Simulation summary

orthorhombic Ti$_3$B$_4$(001) on rhombohedral PdCoO$_2$(01$\bar{1}$2)
functional: r2SCAN+rVV10
work of separation: 3.29 J/m²
shortest distance across: 1.89 Å
contact potential: -1.26 eV

hexagonal Tb(0001) on cubic RbCaF$_3$(100)
functional: r2SCAN+rVV10
remark: this method failed a lab check: work of separation
work of separation: 0.765 J/m²

tetragonal TiAl$_3$(112) on cubic Ni(100), lattice match 3
functional: r2SCAN+rVV10
work of separation: 4.46 J/m²
shortest distance across: 2.28 Å
contact potential: -0.854 eV

P21/c SrBiO3(010) on P213 ZrOS(110)
functional: r2SCAN+rVV10
work of separation: 1.74 J/m²
shortest distance across: 2.02 Å
interface dipole: -1.74 eV

tetragonal HfSiO$_4$(101) on cubic ZnSe$_2$(110)
functional: r2SCAN+rVV10
work of separation: 0.573 J/m²
shortest distance across: 2.83 Å
interface dipole: 0.801 eV

Cmcm La3TaO7(100) on I41/amd TiO2(112)
functional: r2SCAN+rVV10
work of separation: 0.459 J/m²
shortest distance across: 2.67 Å
interface dipole: -1.99 eV

cubic Li(100) on trigonal PdTe$_2$(0001)
functional: r2SCAN+rVV10
work of separation: 1.88 J/m²
shortest distance across: 2.47 Å
contact potential: -1.81 eV

cubic BP(110) on cubic Dy$_2$O$_3$(110)
functional: r2SCAN+rVV10
work of separation: 0.997 J/m²
shortest distance across: 1.46 Å
interface dipole: 2.36 eV

Ag(001) on W-ended WC(0001) (tungsten carbide structure)
functional: r2SCAN+rVV10
work of separation: 3.20 J/m²
work of adhesion (at most twice the metal's surface energy): 2.59 J/m²
contact angle: 0 degrees
spacing: 2.34 Å

rhombohedral Ti$_5$Al$_2$C$_3$(0001) on hexagonal Ti$_2$AlC(0001)
functional: r2SCAN+rVV10
work of separation: 4.71 J/m²
shortest distance across: 2.86 Å
contact potential: -0.455 eV

cubic ThO$_2$(110) on cubic AlAs(110)
functional: r2SCAN+rVV10
work of separation: 1.84 J/m²
shortest distance across: 1.80 Å
interface dipole: -3.18 eV

Pa-3 ZnSe2(100) on P21/c TaON(11-1)
functional: r2SCAN+rVV10
work of separation: 0.520 J/m²
shortest distance across: 1.99 Å
interface dipole: -0.211 eV

orthorhombic SrIn$_2$O$_4$(101) on hexagonal ZnO(10$\bar{1}$0)
functional: r2SCAN+rVV10
work of separation: 1.32 J/m²
shortest distance across: 2.00 Å
interface dipole: -1.00 eV

rhombohedral ZnGeO$_3$(0001) on rhombohedral Ga$_2$O$_3$(0001)
functional: r2SCAN+rVV10
work of separation: 2.04 J/m²
shortest distance across: 2.14 Å
interface dipole: -0.568 eV

cubic LiH(100) on trigonal TiS$_2$(0001)
functional: r2SCAN+rVV10
work of separation: 0.383 J/m²
shortest distance across: 2.66 Å
interface dipole: -1.05 eV

cubic Al(100) on cubic LaSe(100)
functional: r2SCAN+rVV10
work of separation: 1.30 J/m²
shortest distance across: 3.17 Å
contact potential: 2.04 eV